{"formula": "Si28B6P4O75 model of BPSG with three B and two P for every 14 Si", "case": "reaction P=O + H2O → P(OH)-OH of one molecule with one P=O bond, at one 1.46 Å bond picked for a low product, with the attacked P bonded to 4 O, and the double bond's O to 1 P", "xc": "rev-vdW-DF2 on r2SCAN+rVV10 geometries", "remark": "the same calculation in r2SCAN+rVV10 missed its lab check on reaction energies; the glass is a bond-switching model; other bonds change too", "reaction energy relative to the gas-phase molecule and the pristine glass (negative = exothermic) [eV]": -0.84}
{"formula": "OH-terminated amorphous SiO2 (4.1 OH nm⁻²)", "case": "reaction [C2H2O2]H* + RuO4 → [C2H2O2]ORuO2(OH)* at a full inhibitor layer of acetic acid (bound by AcOH + OH* → C2H3O2* + H2O; 3.4 per nm²), less one molecule per cell,, cell footprint 1.45 nm²", "xc": "HSE06-D3(BJ)//r2SCAN+rVV10", "remark": "not checked against measurements; one patch of a glass that a learned potential made; the slab has a lower form", "ΔE, separated reactants → adsorbed products [eV]": -1.88}
{"formula": "the reaction CNH* → CN* + H* on Si-terminated Mo3Si(110)", "xc": "rev-vdW-DF2", "remark": "not checked against measurements", "reaction energy E_rxn, non-interacting separate adsorbates [eV]": 0.35}
{"formula": "formation of Mo(NH2)I3* and HI* from Mo(NH2)I4* and H* on the (001) facet of β-Mo2N terminated by both molybdenum and nitrogen", "xc": "RPBE//rev-vdW-DF2", "remark": "this method puts whole depositions too far uphill; the program warned about an electronic state; close to its periodic image, so may depend on the cell's size", "reaction energy E_rxn, non-interacting separate adsorbates [eV]": 1.08}
{"formula": "surface reaction Al(acac)Cl(ads) → AlCl(ads) + acac(ads) on the Al/Rh termination of RhAl(110)", "case": "acac: acetylacetonate", "xc": "rev-vdW-DF2", "remark": "this method puts whole depositions too far uphill", "reaction energy E_rxn, non-interacting separate adsorbates [eV]": 0.89}
{"formula": "OH-terminated amorphous Al2O3 (7.2 OH nm⁻²)", "case": "reaction PH3 → PH2* + H* (with the H going to the surface's O), cell footprint 1.11 nm²", "xc": "HSE06-D3(BJ)//r2SCAN+rVV10", "remark": "not checked against measurements; one patch of a glass that a learned potential made; other bonds change too; the slab has a lower form", "ΔE, separated reactants → adsorbed products [eV]": -0.02}
{"formula": "(2×1)-O/W(110) with 1/2 ML of O at 3-fold sites", "case": "reaction aniline → NHPh* + H* (by N-H scission, on the surface's metal atoms), cell footprint 1.13 nm²", "xc": "RPBE//r2SCAN+rVV10", "remark": "not checked against measurements", "ΔE, separated reactants → adsorbed products [eV]": 0.05}
{"formula": "pristine C54-TiSi2(001)", "case": "reaction Mo(NMe2)4 → C8H23MoN4* + H* (by C-H scission; Mo(NMe2)4 = tetrakis(dimethylamido)molybdenum), cell footprint 1.57 nm²", "xc": "optB88-vdW//r2SCAN+rVV10", "remark": "not checked against measurements; other bonds change too; the slab has a lower form", "ΔE, separated reactants → adsorbed products [eV]": -3.75}
{"formula": "the reaction Al(CH3CH(CH2)CH3)I2* → AlI2* + CH3CH(CH2)CH3* on Al-terminated Al3Ti(110)", "xc": "optB88-vdW//rev-vdW-DF2", "remark": "this method puts whole depositions too far uphill; an adsorbate has partly split", "reaction energy E_rxn, non-interacting separate adsorbates [eV]": 0.25}
{"formula": "the reaction Ru(tmm)* → Ru* + tmm* on Ru(10-11)", "case": "tmm: trimethylenemethane", "xc": "rev-vdW-DF2", "remark": "this method puts whole depositions too far uphill", "reaction energy E_rxn, non-interacting separate adsorbates [eV]": -0.08}
{"formula": "Si(111), with one H on each top Si atom", "case": "etch step (*Si)Si(OH)3 + H2O(g) → *SiH + Si(OH)4(g) (H2O breaking the last Si-Si back bond; once the site has reacted with 2 H2O), 1.15 nm² cell", "xc": "rev-vdW-DF2//r2SCAN+rVV10", "remark": "not checked against measurements; may include the relief of strain in an etched pit", "overall reaction energy (isolated reactants to isolated products) [eV]": -1.20, "final-state energy relative to the separated reactants (products still adsorbed) [eV]": -1.64, "energy required to desorb the volatile reaction product [eV]": 0.44}
{"formula": "the reaction Mo(PF3)* → Mo* + PF3* on Mo(110)", "xc": "RPBE//rev-vdW-DF2", "remark": "this method puts whole depositions too far uphill", "reaction energy E_rxn, non-interacting separate adsorbates [eV]": 0.25}
{"formula": "dissociation of adsorbed CH2CCHC(CH2)O into adsorbed CH2CCHCCH2 and an adsorbed O atom on Si-terminated PtSi(011) (axes b < a < c)", "xc": "optB88-vdW//rev-vdW-DF2", "remark": "not checked against measurements; the surface itself rearranges", "reaction energy E_rxn, non-interacting separate adsorbates [eV]": 0.37}
{"formula": "OH-terminated amorphous HfO2 (6.7 OH nm⁻²)", "case": "reaction O-H* + HfCp2Me2 → O-Hf(C5H5)Me2* + CpH (HfCp2Me2 = bis(cyclopentadienyl)dimethylhafnium) at a full inhibitor layer of butanethiol (bound by BuSH + OH* → C4H9S* + H2O; 3.3 per nm²), cell footprint 1.19 nm²", "xc": "ωB97M-V//r2SCAN+rVV10", "remark": "not checked against measurements; a surface atom is drawn up, over an unknown barrier; one patch of a glass that a learned potential made; the separated products may be too high", "overall reaction energy, separated reactants to separated products [eV]": 1.03}
{"formula": "the reaction Al(CH3)3* → Al(CH3)2* + CH3* on Al-terminated θ-CuAl2(001) precovered with 21.9 Cu per nm²", "case": "1.46 nm² cell", "xc": "r2SCAN+rVV10//rev-vdW-DF2", "remark": "this method puts whole depositions too far uphill; the surface itself rearranges; the layer rearranges into a lower form than its reference; an adsorbed state may be short-lived; the layer has a lower arrangement that the search missed; the layer is metastable; the products may have a lower form, or attract", "reaction energy E_rxn, non-interacting separate adsorbates [eV]": 0.05}
{"formula": "H-terminated 4H-SiC(0001) with bilayer steps", "case": "reaction H* + H* → H2(g) (recombinative desorption) at two neighbouring atoms of a step's edge (C-H and C-H), cell cross-section 2.62 nm² parallel to the surface", "xc": "ωB97M-V//r2SCAN+rVV10", "remark": "not checked against measurements", "energy of reaction to the separated products [eV]": 4.65}
{"formula": "adsorbate-free GaN(10-10)", "case": "reaction Mg (adatom) + Ga (top layer) → Mg (top layer) + Ga (adatom) (an adatom's exchange into the top layer), cell cross-section 1.32 nm² parallel to the surface", "xc": "r2SCAN+rVV10", "remark": "not checked against measurements", "reaction energy ΔE [eV]": -0.97}
{"formula": "surface reaction C2H5_ads → C2H4_ads + H_ads on single-crystal Rh(111)", "xc": "optB88-vdW//rev-vdW-DF2", "remark": "not checked against measurements", "reaction energy E_rxn, non-interacting separate adsorbates [eV]": -0.28}
{"formula": "C2H5(a) → CH3(a) + CH2(a) at the Si-terminated CoSi2(111) surface", "xc": "RPBE//rev-vdW-DF2", "remark": "not checked against measurements", "reaction energy E_rxn, non-interacting separate adsorbates [eV]": 0.28}
{"formula": "CH2NCH* → CHNCH* + H* on the Si-terminated tetragonal MoSi2(112) surface", "xc": "RPBE//rev-vdW-DF2", "remark": "not checked against measurements; the surface itself rearranges", "reaction energy E_rxn, non-interacting separate adsorbates [eV]": 0.52}
{"formula": "elementary step CCHC* + * → CCC* + H* on Al3Ta(110) with Al termination", "xc": "optB88-vdW//rev-vdW-DF2", "remark": "not checked against measurements", "reaction energy E_rxn, non-interacting separate adsorbates [eV]": 0.04}
{"formula": "dissociation of adsorbed N₂H₄ into 2 adsorbed NH₂ on the Hf/N-terminated HfN(100) surface", "xc": "RPBE//rev-vdW-DF2", "remark": "not checked against measurements; the program warned about an electronic state", "reaction energy E_rxn, non-interacting separate adsorbates [eV]": -2.78}
{"formula": "Ir(C2H4)Cl2(ads) → IrCl2(ads) + C2H4(ads) on Ir(111)", "xc": "r2SCAN+rVV10//rev-vdW-DF2", "remark": "this method puts whole depositions too far uphill; a bond is so stretched that an adsorbate may be little more than its pieces", "reaction energy E_rxn, non-interacting separate adsorbates [eV]": -0.13}
{"formula": "SiBr3N(CH3)2* → SiBr2N(CH3)2* + Br* on the Si-terminated tetragonal WSi2(112) surface", "xc": "RPBE//rev-vdW-DF2", "remark": "not checked against measurements", "reaction energy E_rxn, non-interacting separate adsorbates [eV]": -1.50}
{"formula": "model native oxide of Mo: a-MoO3, 4.1 OH nm⁻²", "case": "reaction O-H* + Ru(EtCp)(NC4H4) → O-Ru(EtCp)* + pyrrole (Ru(EtCp)(NC4H4) = (ethylcyclopentadienyl)(pyrrolyl)ruthenium), cell footprint 1.46 nm²", "xc": "optB88-vdW//r2SCAN+rVV10", "remark": "not checked against measurements; one patch of a glass that a learned potential made", "overall reaction energy, separated reactants to separated products [eV]": -0.72}
{"formula": "reaction SiH* → H* + Si* on Si-terminated MnP-type RhSi(011) (axes b < a < c)", "xc": "optB88-vdW//rev-vdW-DF2", "remark": "not checked against measurements", "reaction energy E_rxn, non-interacting separate adsorbates [eV]": -0.28}
{"formula": "RuO2 (110), bare", "case": "reaction aniline → C6H6N* + H* (by C-H scission), cell footprint 1.18 nm²", "xc": "RPBE//r2SCAN+rVV10", "remark": "not checked against measurements; its electronic state is in doubt; r2SCAN+rVV10's magnetism here may be an artefact", "ΔE, separated reactants → adsorbed products [eV]": -0.74}
{"formula": "the reaction CHC* → CH* + C* on Si-terminated ZrSi2(021) (axes c < a < b)", "xc": "RPBE//rev-vdW-DF2", "remark": "not checked against measurements", "reaction energy E_rxn, non-interacting separate adsorbates [eV]": -0.70}
{"formula": "the reaction CH3CC* → CH3C* + C* on Al-terminated γ-TiAl(110)", "xc": "optB88-vdW//rev-vdW-DF2", "remark": "not checked against measurements", "reaction energy E_rxn, non-interacting separate adsorbates [eV]": 0.05}
{"formula": "reaction cyclo[CH2CH2CHCHCH]* → CpH* + H* on Si-terminated HfSi(210) (axes b < c < a)", "xc": "RPBE//rev-vdW-DF2", "remark": "not checked against measurements", "reaction energy E_rxn, non-interacting separate adsorbates [eV]": 0.26}
{"formula": "reaction Nb(Cp)* → Nb(cyclo[CCHCHCHCH])* + H* on Si-terminated NbSi2(10-12)", "xc": "rev-vdW-DF2", "remark": "this method puts whole depositions too far uphill", "reaction energy E_rxn, non-interacting separate adsorbates [eV]": 0.16}
{"formula": "amorphous Si40O70 cell representing SiOₓ at x = 1.75", "case": "reaction Si-O + HF → Si-F + H-O of one molecule with one Si-O bond, scission of one 1.63 Å bond chosen for its low-energy product, with 4 O around the attacked silicon and 2 Si subtending 139° at the leaving oxygen", "xc": "rev-vdW-DF2 on r2SCAN+rVV10 geometries", "remark": "the same calculation in r2SCAN+rVV10 missed its lab check on reaction energies; the glass is a bond-switching model", "reaction energy relative to the gas-phase molecule and the pristine glass (negative = exothermic) [eV]": -0.74}